ωB97X-D3(BJ) run on gaseous SnBr3I⁻, doublet, anion of: tribromoiodotin finished: largest Br-Sn-I angle = 139 degrees
r2SCAN ΔSCF on r2SCAN+rVV10 geometries run on Si0.5Ge0.5(100) with all dimers as OH–Si–Ge–H, alternating in orientation along the row, surface Si atom (bonded to O, Si and Ge, and to O of the adsorbate; 1.4 Å below the adsorbate-free surface's top heavy atom) beside reacted acetylacetone (enol) (inserted into a surface Ge-Si bond), coverage 0.82 per nm² (remark: one random arrangement of the alloy; other products may be lower) finished: core-level Si 2p3/2 binding energy (from the vacuum level of the adsorbate-free surface, calibrated to one measured line) = 105.37 eV, core-level Si 2p3/2 binding-energy shift (relative to the substrate's own line) = 1.73 eV, initial-state part of the Si 2p3/2 shift (relative to the substrate's own line) = 0.97 eV, final-state (screening) part of the Si 2p3/2 shift (relative to the substrate's own line) = 0.76 eV
transition-state theory on ωB97M-V//r2SCAN+rVV10 run on amorphous Si3N4 with 4.3 NH2 and 4.3 NH per nm², reaction Mo(CO)6 → Mo(CO)5* + CO at a full inhibitor layer of 1,2,4-triazole (bound by triazole + NH2* → C2H2N3* + NH3; 3.4 per nm²), 1.16 nm² cell, gas at 10 Pa (remark: not checked against measurements; its edge-sharing tetrahedra may be unusually reactive; one patch of a glass that a learned potential made; the slab has a lower form; with estimated vibrations) finished: log10 of the rate constant of the reaction from the adsorbed state in s⁻¹ (250 °C) = -2.9
harmonic transition-state theory on r2SCAN+rVV10//rev-vdW-DF2 run on elementary step *RuCl2(CO)3 + *SiI3 → *RuCl(CO)3 + *SiClI3 on the Ru–Si-terminated RuSi(110) surface (CsCl structure) (remark: the same calculation in rev-vdW-DF2 missed its lab check on barriers; further bonds break past the saddle) finished: log10 of the forward rate constant in s⁻¹ (200 °C, per site at unit coverages) = 1.9, log10 of the forward rate constant in s⁻¹ (300 °C, per site at unit coverages) = 3.9, log10 of the forward rate constant in s⁻¹ (400 °C, per site at unit coverages) = 5.4, log10 of the backward rate constant in s⁻¹ (300 °C, per site at unit coverages) = 13.1